{"compound": "amorphous Ti–Zr–La–O (12.3 at.% Ti, 11.6 at.% Zr, 11.3 at.% La and 64.8 at.% O)", "method": "r²SCAN", "remark": "a learned potential made the glass", "static dielectric constant": 25.1}
{"compound": "amorphous Ta–Al–Si–Hf–O (17.4 at.% Ta, 10.3 at.% Al, 2.9 at.% Si, 1.6 at.% Hf and 67.8 at.% O)", "method": "r2SCAN with HSE06's shift", "remark": "a learned potential made the glass", "calculated Tauc gap [eV]": 4.91, "refractive index at 633 nm": 1.921}